First-principles data

* InGaSeTe, sheet: r2SCAN+D3(BJ) formation energy from the elements -0.49 eV/atom